When BiRhS (space group No. 198) is calculated with DFT (r2SCAN), the largest Pockels coefficient is 1.81 pm/V, the largest n3r is 220 pm/V, the largest n3r over the permittivity along the field is 6.84 pm/V and the refractive index is 4.953.
We ran DFT (r2SCAN) on Ba(BF₄)F (space group No. 31) and found that its largest Pockels coefficient is 0.47 pm/V, its largest n3r is 1.48 pm/V and its largest n3r over the permittivity along the field is 0.24 pm/V.
We ran DFT (r2SCAN) on Sr2LaTaN4 (space group Pmn21) and found that its largest Pockels coefficient is 7.48 pm/V, its largest n3r is 94.8 pm/V and its largest n3r over the permittivity along the field is 5.97 pm/V.
When ZnGeSe₂ (space group No. 156) is calculated with r2SCAN and r2SCAN+rVV10, the largest Pockels coefficient is 16.9 pm/V, the largest n3r is 581 pm/V and the largest n3r over the permittivity along the field is 24.4 pm/V.
We ran DFT (r2SCAN) on K₂ReH₉ (space group No. 189) and found that its largest Pockels coefficient is 0.88 pm/V, its largest n3r is 3.90 pm/V and its largest n3r over the permittivity along the field is 0.58 pm/V.
When YScV₂O₈ (space group No. 119) is calculated with DFT (r2SCAN), the largest Pockels coefficient is 4.20 pm/V, the largest n3r is 33.9 pm/V and the largest n3r over the permittivity along the field is 1.63 pm/V.
When ZrTe₅ (space group No. 8) is calculated with r2SCAN and r2SCAN+rVV10, the largest Pockels coefficient is 18.2 pm/V, the largest n3r is 1459 pm/V and the largest n3r over the permittivity along the field is 43.6 pm/V.
We ran r2SCAN and r2SCAN+rVV10 on YInTeS (space group No. 160) and found that its largest Pockels coefficient is 6.28 pm/V, its largest n3r is 166 pm/V and its largest n3r over the permittivity along the field is 8.21 pm/V.